Computed values

At the PBEsol on HSE06 geometries level, the C–F complex (C_Si–F_C) in 4H-SiC (4H polytype, charge +2, spin 1/2, on the hexagonal site of Si and the quasi-cubic site of C, about Cs symmetry, nucleus: Si with 4 C at 1.89 to 1.97 Å, 3.16 Å from the atom with the most spin) shows an atomic spin population (Voronoi partitioning) of 0.033 electrons. According to ωB97M-V//r2SCAN+rVV10, the reaction Sn(HCOO)2* + 2 F* → Sn vacancy + SnF2(HCOO)2(g) at a top Sn atom (originally bonded to 6 F) on SnF4(001) (1.65 nm² cell) (remark: not checked against measurements) has an energy to desorb the etch product of 3.77 eV. According to detailed balance with unit sticking on r2SCAN+rVV10//rev-vdW-DF2, AlHI2 adsorbed on Al-terminated NiAl(100) (remark: the same calculation in rev-vdW-DF2 missed its lab check on binding energies) has a log₁₀ of the desorption rate coefficient in s⁻¹ at 200 °C of -14.9, a log₁₀ of the desorption rate coefficient in s⁻¹ at 300 °C of -9.4 and a log₁₀ of the desorption rate coefficient in s⁻¹ at 400 °C of -5.5. At the r2SCAN with half a core hole level, an O atom (neighbours Ga at 1.88 Å (which has 4 O), Ga at 2.04 Å (5 O), In at 2.22 Å (6 O), In at 2.49 Å (5 O)) in amorphous InGaZnO4 quenched at 270 K/ps (defect-free, quenched sample 5, rearranged to a lower form, 1 eV broadening, energy scale calibrated to ZnO's measured peak) (remark: such values missed their lab check; a learned potential made the glass) shows an O K-edge onset energy (σ = 0.25 Mb) of 531.80 eV, an intensity-weighted mean energy of the O K-edge absorption (528–548 eV) of 538.77 eV, a position of the 1st of 3 absorption peaks at the O K edge of 534.3 eV, an E_peak (O K-edge XAS, 2nd of 3 peaks) of 536.3 eV and an O K-edge absorption peak energy (3rd of 3 peaks) of 541.3 eV. At the DD-PBE0 on HSE06 geometries level, Hf-site Sr (Sr_Hf) in HfZrO4 (space group Pc) (polar orthorhombic phase, Hf and Zr in alternate (001) planes, charge -1, spin 1/2, about C1 symmetry, nucleus: Hf with 7 O at 2.04 to 2.25 Å, 3.15 Å from the atom with the most spin) (remark: this charge is never the stable one) shows an atomic spin population (Voronoi partitioning) of -0.004 electrons. At the rev-vdW-DF2 level, inward diffusion of O at the stepped Ir(211) surface (the most weakly bound atom of an adsorbed layer of 15.1 O atoms/nm² (11 per cell), with the others left on the surface, from its most stable site up to 2.15 Å deep to that 2.15 to 4.3 Å deep) (remark: not checked against measurements) shows a ZPE-uncorrected overall barrier of 3.77 eV, a ZPE correction to the activation energy of -0.05 eV and a kinetic prefactor (300 °C) of 1.3e+13 s⁻¹. According to optB86b-vdW, a bilayer of GaSe-type Ga2SSe (S-Ga-Ga-Se from the bottom) on HfS2 in AbC AccA stacking (sites lettered from the bottom, anions in capitals, strained to a common lattice) (remark: not checked against measurements; sensitive to the choice of valence shells) has a perpendicular distance between facing atomic planes of neighbouring layers of 3.043 Å. According to rev-vdW-DF2, *Al(CH3)2Cl2 + *Cu → *Al(CH3)Cl2 + *Cu(CH3) on CuAl2(101) (θ phase, Al/Cu-terminated) (remark: this method puts whole depositions too far uphill) has a ΔE_rxn (species adsorbed separately) of -0.12 eV. According to DD-PBE0 on HSE06 geometries, In-site vanadium in c-In2O3 (charge +1, spin 1/2, on the In site with 6 O at a mean 2.19 Å, about C2 symmetry, nucleus: In with 6 O at 2.11 to 2.38 Å, 3.39 Å from the atom with the most spin, mean of 2 alike) (remark: the isotropic part lacks core polarization) has a ¹¹⁵In isotropic hyperfine constant of 23.6 MHz and an anisotropic ¹¹⁵In hyperfine interaction constant b (A∥ = a + 2b) of 0.54 MHz. According to DD-RSH-CAM, Cd-site P (P_Cd) in cubic Mg3CdTe4 (space group P-43m) (an ordered alloy) has a minimum P–Te interatomic distance in charge state +3 of 2.50 Å, a P off-site displacement, q = +3 of 0.02 Å, a minimum P–Te interatomic distance in charge state +2 of 2.60 Å, a P off-site displacement, q = +2 of 0.01 Å, a minimum P–Te interatomic distance in charge state +1 of 2.69 Å and a P off-site displacement, q = +1 of 0.01 Å. According to optB86b-vdW on r2SCAN geometries, Ca diffusion via vacancies in hexagonal Ti2AlN (space group P63/mmc) (on Al's site, paired with a vacancy of Al) (remark: not checked against measurements) has an impurity–vacancy binding energy (positive if attractive) of 0.17 eV. According to PBEsol with a finer k-mesh on r2SCAN+rVV10 geometries, a shorted capacitor of wurtzite Al0.67Sc0.33N (0001) between Pt(111) electrodes (8 cation planes thick, ordered alloy with zigzag chains of the rarer cation, fcc Pt strained to fit the film, abrupt single-domain model, with Nb in place of the metal of the electrode's first plane at its top interface) (remark: not checked against measurements; an electrode reconstructed) has an energy difference between the two polarisation directions (upward minus downward) of 2.65 J/m^2. At the HSE06 ΔSCF on r2SCAN+rVV10 geometries level, an F atom (bonded to W; one of 3 alike) of intact adsorbed WF6 on a-HfO2 with F coverage of 6.7 nm⁻² (coverage 0.84 per nm²) (remark: not checked against measurements; one small patch, and a learned potential made the glass; the surface is metastable, as it has a lower form; a bond of the surface opens) shows a F 1s core-level shift (CLS) from the line of F bound to W in gas-phase WF6 of -2.62 eV. At the RPBE on r2SCAN geometries level, C-site Fe (Fe_C) in hexagonal WC (space group P-6m2) (remark: not checked against measurements) shows a Fe impurity formation energy, referenced to bulk Fe and diamond of 6.30 eV. According to BEEF-vdW on rescaled rev-vdW-DF2 geometries, Pd_Ta in TaSi2(10-12) (Si-terminated, site depth 0.8 Å) (remark: the same calculation in rev-vdW-DF2 missed its lab check on pure metals) has a substitution energy of Pd for Ta relative to bulk Pd and bulk Ta of 0.57 eV and an energy of the impurity at this site relative to the same kind of site 4.2 Å deep (negative means more stable here) of -1.38 eV. According to r2SCAN meta-GGA, the recoil ejection of F from the surface of (101) surface of α-cristobalite SiO2 bearing 4.9 single silanols per nm², with 4.9 HF per nm² added (kick along the outward normal to the F atom, which has no covalent bonds to the surface and lies 1.97 Å below the highest atom, 1.63 nm² cell at 0 K) has a F-H distance at its nearest contact with the surface (before the kick) of 1.32 Å and an initial Bader charge of the F recoil atom of -0.80 e. At the BEEF-vdW on rev-vdW-DF2 geometries level, an ordered monolayer of the alcohol C10H5F17O (R-OH → RO* + ½ H2, R = 1H,1H,2H,2H-perfluorodecyl) on bare Mo(110) (2.86 molecules per nm², 1 per cell) (remark: this kind of calculation missed its lab check; such changes were mostly too negative) shows a work-function modification Δϕ due to the coating of -0.57 eV. According to HSE06 on r2SCAN geometries, a Ga atom (bonded to 5 O; 3.68 Å from the defect) at an O vacancy holding one H (charge -1; as H on metal; the missing O was bonded to 1 In and 2 Ga; nearest metals Ga at 1.7 Å, In at 1.9 Å, Ga at 2.1 Å, Ga at 3.1 Å and Ga at 3.6 Å) in amorphous indium gallium oxide with an atomic In:Ga ratio of 1:5 (remark: such values missed their lab check; a learned potential made the glass; metals trap two of the electrons, and in HSE06 such forms are almost never as stable as charge +1) has a ⁷¹Ga C_Q of -12.6 MHz. According to r2SCAN on r2SCAN+rVV10 geometries, a surface O atom (bonded to H and Si, and to In of the adsorbate; donating an H bond to N; level with the adsorbate-free surface's top heavy atom) beside intact adsorbed InMe3 on β-Si3N4 (0001) with surface densities of 6.0 nm⁻² for OH and 6.0 nm⁻² for NH (coverage 0.67 per nm²) (remark: the surface is metastable, as it has a lower form) has a ground-state Bader charge of O of -1.50 e and a q_Bader(O) with the core hole (hole charge included) of -0.91 e. According to HSE06//r2SCAN+rVV10, initially bare Si(111), with adatoms and rest atoms (2×2), after adsorbing 10.4 Cl per nm² (1.53 nm² cell) (remark: a rebuilt layer, which a real surface needn't reach; r2SCAN+rVV10 missed its lab check on level shifts) has a valence-band maximum (VBM) of the upper half-slab on the absolute vacuum scale of -6.41 eV and a conduction band edge of the slab's upper half on the absolute (vacuum) scale of -4.79 eV. According to r2SCAN on HSE06 geometries, Ti-site Os (Os_Ti) in tetragonal SrTiO3 (charge +2, spin 1, about C1 symmetry, nucleus: O with 1 Os at 1.96 Å, 1 Ti at 1.98 Å and 2 Sr at 2.74 to 2.75 Å, 1.96 Å from the atom with the most spin) (remark: some of the distortion may be the host's own) has a ¹⁷O quadrupole coupling constant of -4.10 MHz and an atomic spin population (Voronoi partitioning) of 0.117 electrons. According to HSE06 hybrid DFT, the Ge–Si complex (Ge_La–Si_La) in hexagonal La2O3 (space group P-3m1) (charge -1, spin 1/2, about C1 symmetry, nucleus: O with 3 La at 2.24 to 2.32 Å, 3.15 Å from the atom with the most spin) (remark: this charge is never the stable one) has a ¹⁷O isotropic hyperfine coupling constant of -12.5 MHz, an anisotropic ¹⁷O hyperfine coupling constant b (A∥ = a + 2b) of -2.22 MHz, a ¹⁷O quadrupole coupling constant of 1.04 MHz, a ηQ of 0.60, an atomic spin population (Voronoi partitioning) of 0.025 electrons and a net s-electron spin within the atom's projector augmented-wave sphere of 0.001 electrons. According to HSE06 on r2SCAN geometries, a Ga atom (bonded to 4 O; 3.87 Å from the defect) at interstitial H (charge +1; as a hydroxyl; nearest metals In at 2.4 Å, Ga at 2.4 Å, Ga at 2.5 Å, In at 2.6 Å and In at 3.8 Å) in amorphous In-Ga oxide (In:Ga = 1:1) (remark: such values missed their lab check; a learned potential made the glass) has a ⁷¹Ga C_Q of 17.0 MHz. At the HSE06 hybrid DFT level, the vacancy–H complex (v_Ge–H_i) in Ge-I (at the measured lattice, charge -2, spin 1/2, about Cs symmetry, nucleus: Ge with 4 Ge at 2.45 to 2.46 Å, 4.27 Å from the atom with the most spin, mean of 2 alike) (remark: probably depends on the cell's size; sensitive to the k-mesh) shows an atomic spin population (Voronoi partitioning) of 0.019 electrons, a net s-electron spin within the atom's projector augmented-wave sphere of 0.001 electrons and a net p-electron spin within the atom's projector augmented-wave sphere of 0.011 electrons.